Computed values

HSE06+D3(BJ)//r²SCAN+rVV10 run on single Nb adatom supported on a WSe2 monolayer sheet, unreacted on the surface (remark: the same calculation in r2SCAN+rVV10 missed its lab check) finished: binding energy against the free atom (positive if bound) = 1.94 eV